{"compound": "mono-H-terminated Si(111), one H per top-layer Si", "system": "etch step (*Si)3SiH + Cl2(g) → (*Si)3SiCl + HCl(g) (Cl2 replacing H), 1.15 nm² supercell", "method": "r2SCAN+rVV10", "remark": "this method missed its lab check on barriers; a lower path may exist", "activation barrier (from the adsorbed state) [eV]": 0.38, "transition-state energy (relative to the separated reactants) [eV]": 0.15, "reverse barrier (from the adsorbed products) [eV]": 3.04, "overall barrier (largest rise from any state to a later one, desorption included) [eV]": 0.38}
{"compound": "methylated a-SiO2 representing SiOCH, with surface densities of 2.8 nm⁻² for Si-CH3 and 1.4 nm⁻² for OH", "system": "reaction iPrOH → OiPr* + H* (by O-H scission, opening one of the surface's Si-O bonds; iPrOH = isopropanol), surface cell area 1.45 nm²", "method": "ωB97M-V//r2SCAN+rVV10", "remark": "r2SCAN+rVV10 missed its lab check on barriers; one patch of a glass that a learned potential made; the slab may have a lower form", "activation barrier (from the adsorbed state) [eV]": 1.54, "transition-state energy (relative to the separated reactants) [eV]": 0.68}
{"compound": "(111)-oriented CaF2 surface", "system": "ligand transfer F* + Al(CH3)3 → CH3* + AlF(CH3)2, which hands CH3 to a top Ca atom (originally bonded to 7 F), 1.52 nm² supercell", "method": "RPBE//r2SCAN+rVV10", "remark": "r2SCAN+rVV10 missed its lab check on barriers; no saddle was found; the barrier may be largely the molecule's release from another site; the ligand ends on another atom", "activation barrier (from the adsorbed state) [eV]": 1.45}
{"compound": "otherwise H-passivated Si(110) surface", "system": "reaction SiH2Cl* → SiH* + HCl(g) (elimination from an adsorbed fragment; the group's Cl leaves with one of its own H atoms) at two bonded surface atoms (Ge-SiH2Cl and Ge-H), 1.25 nm² supercell", "method": "rev-vdW-DF2//r2SCAN+rVV10", "remark": "not checked against measurements", "activation barrier [eV]": 2.47, "reverse barrier (from the adsorbed products) [eV]": 0.08, "overall barrier (largest rise from any state to a later one, desorption included) [eV]": 2.66}
{"compound": "β-Si3N4(0001) with 6.0 NH2 and 6.0 NH per nm²", "system": "etch step (*N)2(*NH)Si(NH2) + HBr(g) → (*N)2(*NH)SiBr + NH3(g) (HBr replacing NH2), 1.50 nm² cell", "method": "r2SCAN+rVV10", "remark": "this method missed its lab check on barriers; a higher saddle may lie on the way; the saddle covers only a later part of the step", "activation barrier (from the start of the path) [eV]": 1.90, "transition-state energy (relative to the separated reactants) [eV]": 0.71}